DFT results

Cu1 H2 Na1 S2 (space group Pm) by SevenNet-l3i5+D3(BJ) (machine-learned potential) → lowest optical phonon at the zone centre (negative if imaginary) 32.51 cm⁻¹
C4H6Cl10Si4 (space group P-1) by HSE06+D3(BJ) → lowest optical phonon at the zone centre (negative if imaginary) 35.78 cm⁻¹